{"compound": "RbH2PO4·H2O", "space_group": "P21/c", "method": "r2SCAN meta-GGA", "mean electron mass [electron masses]": 0.51}